DFT results

crystal; system; theory; remark; oxygen-17 quadrupolar coupling C_Q [MHz]; quadrupole asymmetry parameter η
low-density a-InGaZnO4 (ρ = 5.24 g/cm³); "O atom (bonded to 2 In and 1 Zn; 2.69 Å from the defect) at interstitial H (charge -1; as H on metal; nearest metals In at 1.8 Å, Zn at 2.0 Å, Zn at 2.4 Å, Zn at 2.5 Å and In at 3.2 Å)"; r2SCAN; "such values missed their lab check; a learned potential made the glass; usually not the lowest form at this charge"; 5.29; 0.80